Calculated properties

Crystal  Space group  Case  Functional  Remark  A_iso(⁶¹Ni) [MHz]
rutile SnO2  #136  point defect Ni_{Sn}, charge -2, spin 1, about D2h symmetry, nucleus: Ni with 6 O at 2.08 to 2.09 Å, part of the defect and with the most spin  PBEsol on HSE06 geometries  transition-metal guests' couplings missed their lab check; not a gapped ground state in this method; much of the isotropic part may be the PAW potential's error; the orbital term is left out, and may be large  67.3
cubic Y2O3  -  point defect Ni_{Y}, charge 0, spin 1/2, on the Y site with 6 O at a mean 2.28 Å, about Ci symmetry, nucleus: Ni with 4 O at 2.00 Å, part of the defect and with the most spin  HSE06  transition-metal guests' couplings missed their lab check; much of the isotropic part may be the PAW potential's error; the orbital term is left out, and may be large  6.85
sinoite (Si2N2O)  -  point defect Ni_{Si}, charge 0, spin 2, about C1 symmetry, nucleus: Ni with 1 O at 1.77 Å and 3 N at 1.84 to 1.90 Å, part of the defect and with the most spin  DD-PBE0 on HSE06 geometries  transition-metal guests' couplings missed their lab check; much of the isotropic part may be the PAW potential's error; the orbital term is left out, and may be large  53.3
hexagonal La2O3  -  point defect Ni_{La}, charge 0, spin 3/2, about C3v symmetry, nucleus: Ni with 4 O at 1.86 to 1.94 Å, part of the defect and with the most spin  r2SCAN on HSE06 geometries  transition-metal guests' couplings missed their lab check; much of the isotropic part may be the PAW potential's error; the orbital term is left out, and may be large  43.9
tetragonal GeO2  -  point defect Ni_{Ge}, charge -2, spin 1, about D2h symmetry, nucleus: Ni with 6 O at 1.99 to 2.01 Å, part of the defect and with the most spin  DD-PBE0 on HSE06 geometries  transition-metal guests' couplings missed their lab check; much of the isotropic part may be the PAW potential's error; the orbital term is left out, and may be large  72.9